At the RPBE on r2SCAN geometries level, Ta on Nb's site in amorphous NbN (mean over sites) (remark: not checked against measurements; a learned potential made the glass; sites were chosen for an easy hop of the host's atom) shows a binding energy to a neighbouring Nb vacancy (positive if they attract) of 0.06 eV, a barrier to hop into a neighbouring Nb vacancy of 1.49 eV and an activation energy of the vacancy hop relative to Nb's own (barrier difference less binding) of -0.01 eV.

According to RPBE on r2SCAN geometries, amorphous NbN with one Nb atom replaced by Bi (mean over sites) (remark: not checked against measurements; a learned potential made the glass; some hops differ from the host atom's; sites were chosen for an easy hop of the host's atom) has a binding energy to a neighbouring Nb vacancy (positive if they attract) of 0.44 eV and an activation energy of the vacancy hop relative to Nb's own (barrier difference less binding) of -1.49 eV.